{"formula": "wurtzite GaN", "case": "beryllium–zinc complex (Be_Ga–Zn_Ga), spin-polarized, total moment 1 μB at charge state -1 and 0 μB at charge state -2", "xc": "DFT-HSE06", "remark": "the pair isn't bound at some charges; such values missed their lab check", "lattice relaxation energy in charge state -1, starting from the relaxed structure of charge state -2 [eV]": 0.46, "electron–phonon coupling strength (Huang–Rhys factor) in charge state -1, from the geometry of charge state -2": 13, "ħΩ (charge -1, -1/-2 configuration coordinate) [meV]": 29, "lattice relaxation energy in charge state -2, starting from the relaxed structure of charge state -1 [eV]": 0.76, "electron–phonon coupling strength (Huang–Rhys factor) in charge state -2, from the geometry of charge state -1": 17, "ħΩ (charge -2, -1/-2 configuration coordinate) [meV]": 41}
{"formula": "InGaZnO4", "sg": "P2/m, #10", "case": "vacancy–hydrogen complex (V_In–H_i), cation-ordered model, 6-fold O-coordinated In site, mean neighbour distance 2.19 Å, spin moment 1 μB at charge -1 and 0 μB at charge -2", "xc": "HISS", "remark": "such values missed their lab check", "lattice relaxation energy in charge state -1, starting from the relaxed structure of charge state -2 [eV]": 1.26, "electron–phonon coupling strength (Huang–Rhys factor) in charge state -1, from the geometry of charge state -2": 40, "ħΩ (charge -1, -1/-2 configuration coordinate) [meV]": 28, "lattice relaxation energy in charge state -2, starting from the relaxed structure of charge state -1 [eV]": 1.37, "electron–phonon coupling strength (Huang–Rhys factor) in charge state -2, from the geometry of charge state -1": 38, "ħΩ (charge -2, -1/-2 configuration coordinate) [meV]": 33}
{"formula": "low quartz (SiO2)", "case": "technetium substitutional on silicon, spin-polarized, total moment 2 μB at charge state +1 and 1 μB at charge state 0", "xc": "DFT-HSE06", "remark": "the spin is unsure; such values missed their lab check", "lattice relaxation energy in charge state +1, starting from the relaxed structure of charge state 0 [eV]": 1.19, "electron–phonon coupling strength (Huang–Rhys factor) in charge state +1, from the geometry of charge state 0": 32, "ħΩ (charge +1, +1/0 configuration coordinate) [meV]": 30, "lattice relaxation energy in charge state 0, starting from the relaxed structure of charge state +1 [eV]": 1.20, "electron–phonon coupling strength (Huang–Rhys factor) in charge state 0, from the geometry of charge state +1": 28, "ħΩ (charge 0, +1/0 configuration coordinate) [meV]": 34}
{"formula": "h-BN", "case": "silicon substitutional on boron, spin-polarized, total moment 0 μB at charge state +1 and 1 μB at charge state 0", "xc": "HISS", "remark": "such values missed their lab check", "lattice relaxation energy in charge state +1, starting from the relaxed structure of charge state 0 [eV]": 1.98}
{"formula": "Si2N2O", "sg": "Cmc2_1, #36", "case": "phosphorus substitutional on silicon, spin-polarized, total moment 0 μB at charge state +1 and 1 μB at charge state 0", "xc": "DFT-r2SCAN", "remark": "one charge is never the lowest (negative U); from an extrapolated curve; such values missed their lab check", "lattice relaxation energy in charge state 0, starting from the relaxed structure of charge state +1 [eV]": 2.19, "electron–phonon coupling strength (Huang–Rhys factor) in charge state 0, from the geometry of charge state +1": 42}
{"formula": "cubic Sc2O3", "sg": "Ia-3, #206", "case": "fluorine substitutional on oxygen, spin-polarized, total moment 1 μB at charge state 0 and 0 μB at charge state -1", "xc": "HISS", "remark": "such values missed their lab check", "lattice relaxation energy in charge state 0, starting from the relaxed structure of charge state -1 [eV]": 1.08, "electron–phonon coupling strength (Huang–Rhys factor) in charge state 0, from the geometry of charge state -1": 22, "ħΩ (charge 0, 0/-1 configuration coordinate) [meV]": 42, "lattice relaxation energy in charge state -1, starting from the relaxed structure of charge state 0 [eV]": 0.95, "electron–phonon coupling strength (Huang–Rhys factor) in charge state -1, from the geometry of charge state 0": 19, "ħΩ (charge -1, 0/-1 configuration coordinate) [meV]": 42}
{"formula": "monoclinic HfO2", "case": "titanium–vacancy complex (Ti_Hf–V_O), O site, CN = 3 (Hf), d_avg = 2.08 Å, M = 2 μB (q = 0), 1 μB (q = -1), metastable at q = -1", "xc": "HISS", "remark": "such values missed their lab check", "lattice relaxation energy in charge state 0, starting from the relaxed structure of charge state -1 [eV]": 1.11, "electron–phonon coupling strength (Huang–Rhys factor) in charge state 0, from the geometry of charge state -1": 35, "ħΩ (charge 0, 0/-1 configuration coordinate) [meV]": 26, "lattice relaxation energy in charge state -1, starting from the relaxed structure of charge state 0 [eV]": 0.93, "electron–phonon coupling strength (Huang–Rhys factor) in charge state -1, from the geometry of charge state 0": 30, "ħΩ (charge -1, 0/-1 configuration coordinate) [meV]": 25}
{"formula": "cassiterite (SnO2)", "case": "calcium substitutional on tin, spin-polarized, total moment 1 μB at charge state -1 and 0 μB at charge state -2", "xc": "DFT-HSE06", "remark": "such values missed their lab check", "lattice relaxation energy in charge state -1, starting from the relaxed structure of charge state -2 [eV]": 0.80, "electron–phonon coupling strength (Huang–Rhys factor) in charge state -1, from the geometry of charge state -2": 23, "ħΩ (charge -1, -1/-2 configuration coordinate) [meV]": 27, "lattice relaxation energy in charge state -2, starting from the relaxed structure of charge state -1 [eV]": 1.27, "electron–phonon coupling strength (Huang–Rhys factor) in charge state -2, from the geometry of charge state -1": 35, "ħΩ (charge -2, -1/-2 configuration coordinate) [meV]": 32}
{"formula": "beta-Ga2O3", "sg": "C2/m", "case": "Zr on Ga's site next to a vacancy of O, on the Ga site with 6 O neighbours at a mean 2.00 Å and the O site with 3 Ga neighbours at a mean 1.87 Å, net spin 1 μB at charge +2 and 0 μB at charge +1, in a metastable form at charge +2", "xc": "DFT-r2SCAN", "remark": "one charge is never the lowest (negative U); the pair isn't bound at some charges; from an extrapolated curve; such values missed their lab check", "lattice relaxation energy in charge state +2, starting from the relaxed structure of charge state +1 [eV]": 1.12, "electron–phonon coupling strength (Huang–Rhys factor) in charge state +2, from the geometry of charge state +1": 41}
{"formula": "rutile TiO2", "sg": "P42/mnm", "case": "Pt on Ti's site, net spin 2 μB at charge +2 and 1 μB at charge +1", "xc": "HISS", "remark": "the spin is unsure; depends on the cell's size; such values missed their lab check", "lattice relaxation energy in charge state +2, starting from the relaxed structure of charge state +1 [eV]": 0.99, "electron–phonon coupling strength (Huang–Rhys factor) in charge state +2, from the geometry of charge state +1": 23, "ħΩ (charge +2, +2/+1 configuration coordinate) [meV]": 36, "lattice relaxation energy in charge state +1, starting from the relaxed structure of charge state +2 [eV]": 1.15, "electron–phonon coupling strength (Huang–Rhys factor) in charge state +1, from the geometry of charge state +2": 27, "ħΩ (charge +1, +2/+1 configuration coordinate) [meV]": 36}
{"formula": "diamond cubic Si", "sg": "Fd-3m", "case": "O on Si's site, net spin 0 μB at charge 0 and 1 μB at charge -1", "xc": "DFT-r2SCAN", "remark": "it has rearranged away from the named sites; such values missed their lab check", "lattice relaxation energy in charge state 0, starting from the relaxed structure of charge state -1 [eV]": 0.10, "electron–phonon coupling strength (Huang–Rhys factor) in charge state 0, from the geometry of charge state -1": 6.2, "ħΩ (charge 0, 0/-1 configuration coordinate) [meV]": 17, "lattice relaxation energy in charge state -1, starting from the relaxed structure of charge state 0 [eV]": 0.11, "electron–phonon coupling strength (Huang–Rhys factor) in charge state -1, from the geometry of charge state 0": 6.3, "ħΩ (charge -1, 0/-1 configuration coordinate) [meV]": 18}
{"formula": "zinc-blende SiGe", "sg": "F-43m, #216", "case": "antimony–vacancy complex (Sb_Si–V_Si), ordered alloy, total magnetic moment 0 μB for q = +1 and 1 μB for q = 0", "xc": "DD-r2SCAN", "remark": "the same atoms are lower as another defect; the spin is unsure; such values missed their lab check", "lattice relaxation energy in charge state +1, starting from the relaxed structure of charge state 0 [eV]": 0.09, "electron–phonon coupling strength (Huang–Rhys factor) in charge state +1, from the geometry of charge state 0": 7.0, "ħΩ (charge +1, +1/0 configuration coordinate) [meV]": 12, "lattice relaxation energy in charge state 0, starting from the relaxed structure of charge state +1 [eV]": 0.10, "electron–phonon coupling strength (Huang–Rhys factor) in charge state 0, from the geometry of charge state +1": 7.9, "ħΩ (charge 0, +1/0 configuration coordinate) [meV]": 13}
{"formula": "wurtzite ZnO", "sg": "P6_3mc, #186", "case": "gallium–vacancy complex (Ga_Zn–V_O), total spin moment of 0 μB in the +3 charge state and 1 μB in the +2 charge state, with a metastable structure in the +3 charge state", "xc": "DD-r2SCAN", "remark": "one charge is never the lowest (negative U); the pair isn't bound at some charges; such values missed their lab check", "lattice relaxation energy in charge state +3, starting from the relaxed structure of charge state +2 [eV]": 1.36, "electron–phonon coupling strength (Huang–Rhys factor) in charge state +3, from the geometry of charge state +2": 73, "ħΩ (charge +3, +3/+2 configuration coordinate) [meV]": 16, "ħΩ (charge +2, +3/+2 configuration coordinate) [meV]": 20}
{"formula": "monoclinic ZrO2", "sg": "P2_1/c, #14", "case": "iron substitutional on zirconium, spin-polarized, total moment 6 μB at charge state +2 and 5 μB at charge state +1", "xc": "HISS", "remark": "such values missed their lab check", "lattice relaxation energy in charge state +2, starting from the relaxed structure of charge state +1 [eV]": 1.29, "electron–phonon coupling strength (Huang–Rhys factor) in charge state +2, from the geometry of charge state +1": 32, "ħΩ (charge +2, +2/+1 configuration coordinate) [meV]": 36, "lattice relaxation energy in charge state +1, starting from the relaxed structure of charge state +2 [eV]": 1.39, "electron–phonon coupling strength (Huang–Rhys factor) in charge state +1, from the geometry of charge state +2": 32, "ħΩ (charge +1, +2/+1 configuration coordinate) [meV]": 39}
{"formula": "α-Al2O3", "sg": "R-3c", "case": "Li on Al's site, net spin 0 μB at charge 0 and 1 μB at charge -1", "xc": "DFT-r2SCAN", "remark": "the spin is unsure; less sure for a partly filled level; such values missed their lab check", "lattice relaxation energy in charge state -1, starting from the relaxed structure of charge state 0 [eV]": 5.06}
{"formula": "4H-SiC", "case": "carbon–vacancy complex (C_Si–V_Si), Si(h)–Si(h) pair, M = 1 μB (q = +1), M = 0 μB (q = 0)", "xc": "HISS", "remark": "the same atoms are lower as another defect; may be a broken-symmetry spin state; the spin is unsure; such values missed their lab check", "lattice relaxation energy in charge state +1, starting from the relaxed structure of charge state 0 [eV]": 0.58, "electron–phonon coupling strength (Huang–Rhys factor) in charge state +1, from the geometry of charge state 0": 17, "ħΩ (charge +1, +1/0 configuration coordinate) [meV]": 30, "lattice relaxation energy in charge state 0, starting from the relaxed structure of charge state +1 [eV]": 1.38, "electron–phonon coupling strength (Huang–Rhys factor) in charge state 0, from the geometry of charge state +1": 20, "ħΩ (charge 0, +1/0 configuration coordinate) [meV]": 67}
{"formula": "rutile GeO2", "sg": "P4_2/mnm, #136", "case": "arsenic substitutional on germanium, spin-polarized, total moment 1 μB at charge state 0 and 0 μB at charge state -1", "xc": "DFT-r2SCAN", "remark": "one charge is never the lowest (negative U); one charge would lose its carrier to a band; from an extrapolated curve; such values missed their lab check", "lattice relaxation energy in charge state -1, starting from the relaxed structure of charge state 0 [eV]": 0.74, "electron–phonon coupling strength (Huang–Rhys factor) in charge state -1, from the geometry of charge state 0": 11}
{"formula": "MgO", "sg": "Fm-3m", "case": "Rh on Mg's site, net spin 1 μB at charge 0 and 2 μB at charge -1", "xc": "HISS", "remark": "such values missed their lab check", "lattice relaxation energy in charge state 0, starting from the relaxed structure of charge state -1 [eV]": 1.63, "electron–phonon coupling strength (Huang–Rhys factor) in charge state 0, from the geometry of charge state -1": 23, "ħΩ (charge 0, 0/-1 configuration coordinate) [meV]": 65, "lattice relaxation energy in charge state -1, starting from the relaxed structure of charge state 0 [eV]": 1.76, "electron–phonon coupling strength (Huang–Rhys factor) in charge state -1, from the geometry of charge state 0": 25, "ħΩ (charge -1, 0/-1 configuration coordinate) [meV]": 65}
{"formula": "tetragonal SrTiO3", "sg": "I4/mcm", "case": "Ru on Ti's site, net spin 3 μB at charge +1 and 2 μB at charge 0", "xc": "HISS", "remark": "depends on the cell's size; may include a distortion of the host itself; such values missed their lab check", "lattice relaxation energy in charge state +1, starting from the relaxed structure of charge state 0 [eV]": 0.97, "electron–phonon coupling strength (Huang–Rhys factor) in charge state +1, from the geometry of charge state 0": 16, "ħΩ (charge +1, +1/0 configuration coordinate) [meV]": 52, "lattice relaxation energy in charge state 0, starting from the relaxed structure of charge state +1 [eV]": 1.00, "electron–phonon coupling strength (Huang–Rhys factor) in charge state 0, from the geometry of charge state +1": 16, "ħΩ (charge 0, +1/0 configuration coordinate) [meV]": 55}
{"formula": "bixbyite In2O3", "sg": "Ia-3, #206", "case": "tellurium substitutional on oxygen, spin-polarized, total moment 0 μB at charge state +2 and 1 μB at charge state +1", "xc": "DD-r2SCAN", "remark": "one charge is never the lowest (negative U); from an extrapolated curve; such values missed their lab check", "lattice relaxation energy in charge state +1, starting from the relaxed structure of charge state +2 [eV]": 1.12, "electron–phonon coupling strength (Huang–Rhys factor) in charge state +1, from the geometry of charge state +2": 42}
{"formula": "HfZrO4", "sg": "Pc, #7", "case": "rhodium substitutional on hafnium, total spin moment of 0 μB in the -3 charge state and 1 μB in the -4 charge state, with a metastable structure in the -3 charge state", "xc": "DFT-r2SCAN", "remark": "it has rearranged away from the named sites; one charge is never the lowest (negative U); from an extrapolated curve; such values missed their lab check", "lattice relaxation energy in charge state -4, starting from the relaxed structure of charge state -3 [eV]": 1.29, "electron–phonon coupling strength (Huang–Rhys factor) in charge state -4, from the geometry of charge state -3": 50}
{"formula": "wurtzite AlN", "sg": "P63mc", "case": "Mg on Al's site next to interstitial H, net spin 1 μB at charge -1 and 0 μB at charge -2", "xc": "DFT-r2SCAN", "remark": "one charge is never the lowest (negative U); the pair isn't bound at some charges; such values missed their lab check", "lattice relaxation energy in charge state -1, starting from the relaxed structure of charge state -2 [eV]": 1.10, "electron–phonon coupling strength (Huang–Rhys factor) in charge state -1, from the geometry of charge state -2": 17, "ħΩ (charge -1, -1/-2 configuration coordinate) [meV]": 60, "lattice relaxation energy in charge state -2, starting from the relaxed structure of charge state -1 [eV]": 1.45, "electron–phonon coupling strength (Huang–Rhys factor) in charge state -2, from the geometry of charge state -1": 19, "ħΩ (charge -2, -1/-2 configuration coordinate) [meV]": 74}
{"formula": "HfSiO4", "sg": "I4_1/amd, #141", "case": "nitrogen substitutional on oxygen, total spin moment of 1 μB in the +2 charge state and 0 μB in the +1 charge state, with a metastable structure in the +1 charge state", "xc": "DFT-HSE06", "remark": "one charge is never the lowest (negative U); the same atoms are lower as another defect; such values missed their lab check", "lattice relaxation energy in charge state +2, starting from the relaxed structure of charge state +1 [eV]": 1.25, "electron–phonon coupling strength (Huang–Rhys factor) in charge state +2, from the geometry of charge state +1": 27, "ħΩ (charge +2, +2/+1 configuration coordinate) [meV]": 40, "lattice relaxation energy in charge state +1, starting from the relaxed structure of charge state +2 [eV]": 1.33, "electron–phonon coupling strength (Huang–Rhys factor) in charge state +1, from the geometry of charge state +2": 28, "ħΩ (charge +1, +2/+1 configuration coordinate) [meV]": 41}
{"formula": "zinc-blende GaAs", "sg": "F-43m, #216", "case": "zinc–vacancy complex (Zn_Ga–V_Ga), spin-polarized, total moment 1 μB at charge state -1 and 0 μB at charge state -2", "xc": "DFT-HSE06", "remark": "the same atoms are lower as another defect; the spin is unsure; the pair isn't bound at some charges; from an extrapolated curve; such values missed their lab check", "lattice relaxation energy in charge state -1, starting from the relaxed structure of charge state -2 [eV]": 0.16, "electron–phonon coupling strength (Huang–Rhys factor) in charge state -1, from the geometry of charge state -2": 14}
{"formula": "β-Si3N4", "case": "vacancy–hydrogen complex (V_N–H_i), N site, CN = 3 (Si), d_avg = 1.74 Å, M = 1 μB (q = -1), 0 μB (q = -2), metastable at q = -1", "xc": "DD-r2SCAN", "remark": "one charge is never the lowest (negative U); such values missed their lab check", "lattice relaxation energy in charge state -1, starting from the relaxed structure of charge state -2 [eV]": 1.06, "electron–phonon coupling strength (Huang–Rhys factor) in charge state -1, from the geometry of charge state -2": 20, "ħΩ (charge -1, -1/-2 configuration coordinate) [meV]": 45, "lattice relaxation energy in charge state -2, starting from the relaxed structure of charge state -1 [eV]": 1.13, "electron–phonon coupling strength (Huang–Rhys factor) in charge state -2, from the geometry of charge state -1": 19, "ħΩ (charge -2, -1/-2 configuration coordinate) [meV]": 53}
{"formula": "cubic GaSb", "case": "vanadium substitutional on gallium", "xc": "DD-RSH-CAM", "remark": "an unsure finite-size correction; unreliable, as a larger cell changes the relaxation energy greatly; this method missed its lab check on levels", "Franck-Condon shift d_FC for capture of an electron by a center of charge 0 [eV]": 0.17, "mean phonon energy E_ph for capture of an electron by the 0 charge state [meV]": 14}
{"formula": "zinc-blende BP", "case": "lithium substitutional on boron", "xc": "DFT-HSE06", "remark": "unreliable, as a larger cell changes the relaxation energy greatly", "relaxation energy for hole capture in charge state -2 [eV]": 0.16, "average phonon energy for hole capture in charge state -2 [meV]": 81}